DFT results

Q: What does PBEsol give for Cu4 Na3 S4 (P2/m, #10)?
A: The formation enthalpy is -0.64 eV atom⁻¹.

Q: What does r2SCAN give for Rb2K5CaH4 (P4/mmm)?
A: The formation enthalpy is -0.22 eV atom⁻¹.